We ran r²SCAN+rVV10 with HSE06 band edges on orthorhombic barium zinc fluoride (010) grown on tetragonal copper indium diselenide (110) and found that its barrier height for holes going from BaZnF$_{4}$ to CuInSe$_{2}$ is -4.39 eV and its barrier height for electrons going from CuInSe$_{2}$ to BaZnF$_{4}$ is 2.04 eV. We ran r²SCAN+rVV10 on the monoclinic strontium metasilicate (11$\bar{1}$)/antifluorite potassium sulfide (110) interface and found that its interfacial work of separation is 0.698 J/m², its minimum interfacial distance is 2.49 Å and its interface dipole is 0.968 eV. We ran r²SCAN+rVV10 with HSE06 band edges on F-43m InP(100) on P212121 BaGeO3(001) and found that its barrier height for holes going from InP to BaGeO$_{3}$ is 3.01 eV and its barrier height for electrons going from BaGeO$_{3}$ to InP is -1.12 eV. We ran r²SCAN+rVV10 on C2/c Ta6S(001) on P63/mmc Ru(0001) and found that its interfacial work of separation is 5.84 J/m², its minimum interfacial distance is 2.49 Å and its contact potential V$_{c}$ is -1.41 eV.